Compound & Space group & System & Method & Remark & E_f [eV] \\
\hline
ZrSnTe4 & P3m1 & neutral Zr vacancy, 24-atom cell, from the pure elements & PBE+D3(BJ) & - & 4.06 \\
antifluorite Mg2Ge & Fm-3m & neutral germanium antisite on the magnesium site (Ge_Mg), 24-atom supercell, Ge-rich conditions & LDA & doubtful: it includes the strain energy of another functional's geometry & 0.74 \\
Ga2AlN3 & P63mc & neutral H interstitial, 48-atom cell, from the pure elements & r2SCAN & doubtful: it includes the strain energy of another functional's geometry & 3.40 \\
chalcopyrite CuAlSe2 & I-42d & neutral aluminum antisite on the selenium site (Al_Se), 32-atom supercell, referenced to the pure elements & SevenNet-l3i5 (machine-learned potential) & - & 3.25 \\
LiMgH3 & R3c & neutral Mg-on-Li antisite, 70-atom cell, from the pure elements & PET-OMat-S (machine-learned potential) & - & 0.82 \\
IrRh2Al3 & Cmmm & neutral carbon at an interstitial site (C_i), 24-atom supercell, referenced to the pure elements & LDA & - & 4.67 \\
Ge3Si5 & P3m1 & neutral germanium interstitial (Ge_i), 32-atom supercell, Ge-rich conditions & vdW-DF & doubtful: it includes the strain energy of another functional's geometry & 4.20 \\
cassiterite (SnO2) & - & neutral oxygen-site vacancy (V_O), 24-atom supercell, Sn-rich conditions & PET-OMat-S (machine-learned potential) & - & 1.49 \\
LiAg & P3m1 & neutral silver-site vacancy (V_Ag) (site 1 of 2), 36-atom supercell, Ag-rich conditions & r²SCAN+D4 & - & 1.01 \\
TiSi3O8 & P2/m & neutral silicon-site vacancy (V_Si) (site 1 of 2), 48-atom supercell, referenced to the pure elements & r2SCAN & doubtful: it includes the strain energy of another functional's geometry & 15.23 \\
KPb2 & Fd-3m & neutral lead-site vacancy (V_Pb), 24-atom supercell, K-rich conditions & PET-OMat-S (machine-learned potential) & - & 0.16 \\
Ba2ZrSnO6 & Fm-3m & neutral O vacancy, 40-atom cell, from the pure elements & PBE & - & 4.40 \\